Simulation summary

PET-MAD-S 1.6 (machine-learned potential) gives ordered Zn₃P₁.₅As₀.₅ (R3̄m, #166) (remark: without LO-TO splitting) a maximum zone-center phonon frequency (no LO-TO splitting) of 326 1/cm. DFT-PBE predicts that ordered CuIn₀.₅Ga₀.₅O₂ (C2/m, #12) has an enthalpy of formation of -1.16 eV per atom. DFT-PBEsol predicts that TiNbSi₂ (Cmmm, #65) ((001) biaxial strain, ε = +1.2%) has a computed bandgap energy of 0.00 eV. SevenNet-0 (machine-learned potential) gives Ga₂Al₅BN₈ (P3m1, #156) an atomic volume of 10.3 Å^3/atom.